Q: What does CCSD(T)//ωB97X-D3(BJ) give for the gas-phase ion-pair dissociation e⁻ + TiOI → TiI⁺ + O⁻ + e⁻ (remark: not checked against measurements; some of this molecule's thresholds have a large triples correction)?
A: The reaction threshold energy from thermochemistry at 0 K is 12.69 eV.

Task: estimate the DFT (PBEsol) result for anatase TiO2:Al,V (1 Al and 1 V at Ti sites, 16-formula-unit cell) (lowest arrangement found, stress-free, space group P1, the ideal anatase cell's axes a ≤ b) (remark: not checked against measurements).
Answer: unit cell parameter a 3.756 angstrom, cell parameter along the b axis 3.769 angstrom, unit cell parameter c 9.489 angstrom, volume per formula unit 33.58 Å³ and max. cell-angle deviation from 90° 0.2 degrees

Task: estimate the HSE06 on r2SCAN geometries result for InGaZnO4 in the R3m structure with 25% Ta occupancy of the In positions (dopant density 3.1×10²¹ cm⁻³) (crystal with Ga and Zn in separate layers, periodic array of neutral dopants, at the undoped r2SCAN lattice, no spin-orbit coupling) (remark: not checked against measurements).
Answer: shift of the valence band maximum on doping, referenced to the host atomic cores 0.037 eV, spectral weight retained by the valence band edge 98 %, Ta contribution to the valence band maximum 0.1 %, minority-minus-majority spin splitting of the valence band maximum (VBM) -0.001 eV, CBM shift upon doping, with host-core alignment -0.259 eV and conduction-band-edge spectral weight after doping 77 %

Q: What does DFT (PBEsol) give for the band of the rock of CH3 bonded to N (the 3rd highest in wavenumber of 3 such; 6 modes per cell) at the reacting site after the step O-H* + Hf(NMe2)4 → O-Hf(NMe2)3* + HNMe2 on OH/H-terminated Ge(100)-(2×1) (one of each per dimer, all OH on the same side of the dimer row) (1.3 nm² cell) (remark: not checked against measurements; the product may have lower forms)?
A: The I_IR per cell (E ⊥ surface) is 5.3 km/mol.

Task: estimate the r2SCAN+rVV10 on rescaled PBEsol geometries result for the (5 4 -1)-oriented surface of cubic Mo (Im-3m, #229) (unreconstructed, vicinal to (110)) (remark: not checked against measurements).
Answer: work function Φ 4.49 eV

Task: estimate the PBE0-D3(BJ) result for the gas-phase reaction SiI3OC(CH3)(CHC(CH3)(O)) → CH3C(O)CHCCH2 + SiI3OH.
Answer: ν_imag of the transition state (magnitude) 1014 cm⁻¹, C-H bond length in the transition state (breaking bond) 1.195 angstrom, C-O bond length in the transition state (breaking bond) 2.337 angstrom and length of the forming O-H bond in the transition state 1.55 angstrom

Q: What does scalar-relativistic r2SCAN give for a neutral K atom interacting with a neutral Cu atom in vacuum (lowest electronic state found, spin-unrestricted)?
A: The spin-squared expectation value ⟨S²⟩ at 1.8 Å is 0.00, the spin-squared expectation value ⟨S²⟩ at 2 Å is 0.00 and the spin-squared expectation value ⟨S²⟩ at 2.2 Å is 0.00.

Q: What does r2SCAN ΔSCF on r2SCAN+rVV10 geometries give for an N atom (in C8H20N2Si; bonded to H, C and Si, and to Ru of the surface) of reacted SiH2(NHtBu)2 (split into C8H21N2Si (on Ru) and H (on Ru)) on bare (0001)-oriented ruthenium surface (coverage 0.63 per nm²) (remark: its lab check passed, but had no case like this; other products may be lower)?
A: The N 1s BE (vs. E_F, one-point calibration to experiment) is 398.48 eV.

Q: What does CCSD(T)//ωB97X-D3(BJ) give for the gas-phase dissociative electron attachment e⁻ + MoCpBr → MoBr + Cp⁻ (remark: not checked against measurements)?
A: The reaction threshold energy from thermochemistry at 0 K is 2.18 eV.

Task: estimate the PBE0-D3(BJ)//ωB97X-D3(BJ) result for the gas-phase dissociative electron attachment e⁻ + BCl(OH)2 → B(OH)2 + Cl⁻ (remark: not checked against measurements).
Answer: reaction threshold energy from thermochemistry at 0 K 1.63 eV

Task: estimate the PBE0-D3(BJ)//ωB97X-D3(BJ) result for gaseous CdI (name: cadmium monoiodide) (remark: not checked against measurements; probably a little low, as the bonds to iodine come out too short).
Answer: E(neutral) − E(anion) with both at the neutral equilibrium geometry 2.00 eV and vertical electron detachment energy of the anion 2.54 eV

Q: What does r2SCAN meta-GGA give for wurtzite GaN with Y on 50% of the cation sites (stress-free, one quasi-random Ga24Y24N48 cell) (remark: not checked against measurements)?
A: The basal-plane static dielectric constant at fixed strain is 13.50 and the static dielectric constant along c at fixed strain is 17.89.